First-principles data

## second intermediate in the aqueous cleavage of the Si-Ge bond of Si(GeH3)2(OH)-GeH3 (a cluster model of SiGe) by F⁻ with NH4⁺, 3 further explicit waters, etchant at 1 mol/L, its parts already together, associative path; at this point: with the bond broken and a new group on the center
ωB97M-V/SMD//B3LYP-D4 results
intrinsic atomic orbital charge on the central Si: 1.17 e
intrinsic atomic orbital charge on the leaving Ge: -0.36 e
Si-F Wiberg bond order (new bond): 0.59

## the second intermediate in the aqueous cleavage of the Si-Si bond of Si(OH)3-SiH(SiH3)2 (a cluster model of silicon) by HF2⁻, 3 further explicit waters, etchant at 1 mol/L, associative path; at this point: with the bond broken and a new group on the center
ωB97M-V/SMD//B3LYP-D4 results
intrinsic atomic orbital charge on the central Si: 1.99 e
intrinsic atomic orbital charge on the leaving Si: -0.45 e
Si-F Wiberg bond order (new bond): 0.62